Computed values

Ti3Cu2Al (P4/mmm), neutral Ti-on-Al antisite, 24-atom cell by DFT (r2SCAN) → average nearest-neighbor outward relaxation at the defect site 0.001 Å, displacement d_max of the most displaced host atom 0.029 Å
TaMo (P4mm), neutral Ta vacancy (next to 8 Mo), 24-atom cell by DFT (r2SCAN) → average nearest-neighbor outward relaxation at the defect site -0.023 Å, displacement d_max of the most displaced host atom 0.033 Å
cubic Li2S, neutral S vacancy defect (VS), supercell of 48 atoms by DFT-PBEsol → average nearest-neighbor outward relaxation at the defect site 0.005 Å, displacement d_max of the most displaced host atom 0.006 Å
tetragonal Ta5W3 intermetallic (P4/mmm), neutral Ta vacancy defect (VTa) (site 1 of 3), supercell of 32 atoms by DFT (r2SCAN) → average nearest-neighbor outward relaxation at the defect site -0.041 Å, displacement d_max of the most displaced host atom 0.042 Å